Computed values

(111) face of TiN with NH filling all positions of the missing next nitrogen layer, surface Ti atom (bonded to 3 N, and to 2 F of the adsorbate; 1.0 Å above the adsorbate-free surface's top heavy atom) beside reacted F2 (split into 2 × F (on Ti)), θ = 1.08 nm⁻²
functional: RPBE ΔSCF on r2SCAN+rVV10 geometries
remark: its lab check passed, but had no case like this; an idealized termination; other products may be lower
XPS chemical shift of Ti 2p3/2 from the substrate component: 1.37 eV

Si-I, (Na<sub>i</sub> + Zn<sub>Si</sub>) complex, charge 0, spin 1/2, about Cs symmetry, nucleus: Si with 3 Si at 2.33 to 2.41 Å, 1 Zn at 2.71 Å and 1 Na at 2.77 Å, with the most spin
functional: HSE06 hybrid DFT
remark: probably depends on the cell's size; the isotropic part lacks core polarization
smallest-magnitude principal value of the ²⁹Si hyperfine tensor: -66.2 MHz
intermediate-magnitude principal value of the ²⁹Si hyperfine tensor: -66.3 MHz
silicon-29 hyperfine interaction along the principal axis of strongest coupling: -186 MHz

HCOOH(a) → CHOH(a) + O(a) on the Mo(321) surface with a preadsorbed fluorine density of 10.8 atoms/nm², simulation cell of 1.11 nm² in the surface plane
functional: harmonic transition-state theory on RPBE//rev-vdW-DF2
remark: the reactant is unbound in this method, so this means little
log10 of the forward rate coefficient in s⁻¹ at 200 °C: 6.3
log10 of the forward rate coefficient in s⁻¹ at 300 °C: 7.3
log10 of the forward rate coefficient in s⁻¹ at 400 °C: 8.0

ordered Hf<sub>0.5</sub>Zr<sub>0.5</sub>O<sub>2</sub> (Pc, no. 7), (Ta<sub>Hf</sub> + Ga<sub>Hf</sub>) complex, polar orthorhombic phase, Hf and Zr in alternate (001) planes, charge -1, spin 1/2, about C1 symmetry, nucleus: Zr with 7 O at 2.08 to 2.29 Å, 3.39 Å from the atom with the most spin
functional: HSE06 hybrid DFT
remark: hardly checked against measurements for such a metal; the isotropic part is numerically unsure by about 3 MHz; the isotropic part lacks core polarization
⁹¹Zr Fermi contact term A<sub>iso</sub>: -7.15 MHz